Calculated properties

## La3Ge2S8Cl [No. 15]
r²SCAN results
mean Bader charge (La): 2.01 e
mean Bader charge (Ge): 1.44 e
mean Bader charge (S): -1.02 e
mean Bader charge (Cl): -0.75 e

## LiScW2O8 [C2/c]
r²SCAN results
mean Bader basin volume (Li): 3.3 Å³
mean Bader basin volume (Sc): 8.4 Å³
mean Bader basin volume (W): 8.9 Å³
mean Bader basin volume (O): 13.3 Å³

## Ba2ScAlTe5 [Cmc21]
r²SCAN+rVV10 results
nearest neighbours (Al–Te): 2.57 Å
nearest neighbours (Sc–Te): 2.84 Å
nearest neighbours (Ba–Te): 3.43 Å

## SrPdAuAl2 [No. 129]
r²SCAN results
formation energy: -0.76 eV/atom

## Ca3Cd2In [No. 65]
r²SCAN results
mean Bader charge (Ca): 1.31 e
mean Bader charge (Cd): -1.24 e
mean Bader charge (In): -1.45 e

## LaNiIn2 [No. 63]
r²SCAN results
width of hyperbolic range: 0.00 eV
mean interband ε2 from 800 to 2500 nm: 33

## IrPt4Cu3 [No. 139], 193Ir Mössbauer spectrum
r²SCAN results
isomer shift against Ir metal (Ir): -0.38 mm/s

## NbPd5Cu2 [I4/mmm]
r²SCAN results
absorption of a small sphere in water (400 to 700 nm): 10 μm²/μm³
absorption of a small sphere in water (700 to 1350 nm): 2.6 μm²/μm³

## Sr2LaAl2Sb4 [No. 12], 121Sb Mössbauer spectrum
r²SCAN+rVV10 results
mean isomer shift against InSb: 0.68 mm/s

## NaBaClF2 [No. 99]
r²SCAN results
electron density of states mass: 0.56 m_e
effective density of conduction states at 300 K: 1.1e+19 per cm³
distance to the next conduction band: 0.95 eV
hole mass: 4.2 m_e
hole density of states mass: 10 m_e
effective density of valence states at 300 K: 8.2e+20 per cm³

## W3MoSe2S6 [No. 156]
r²SCAN+rVV10 results
distance to the next valence band: 0.08 eV

## ScRuRhSb [F-43m]
r²SCAN results
reflectance (450 nm): 46 %
reflectance (550 nm): 48 %
reflectance (633 nm): 49 %
reflectance (650 nm): 49 %